Computed values

Compound & Space group & Case & Functional & Remark & Isotropic ²⁹Si hyperfine coupling a [MHz] & Axial ²⁹Si hyperfine coupling b (A∥ = a + 2b) [MHz] \\
\hline
diamond cubic Si & Fd-3m & interstitial C next to interstitial H, charge 0, spin 1/2, about C1 symmetry, nucleus: Si with 1 C at 1.89 Å and 3 Si at 2.32 to 2.43 Å, 3.15 Å from the atom with the most spin & DFT-HSE06 & the isotropic part lacks core polarization & -53.0 & -1.62 \\
4H-carborundum & - & O–vacancy defect pair (O$_{\mathrm{C}}$–V$_{\mathrm{C}}$), 4H polytype, charge -1, spin 1/2, on the hexagonal site of C and the quasi-cubic site of C, about Cs symmetry, nucleus: Si with 3 C at 1.89 to 1.94 Å and 1 Si at 2.30 Å, 2.3 Å from the atom with the most spin & DD-PBE0 on HSE06 geometries & the isotropic part lacks core polarization & 21.2 & 1.49 \\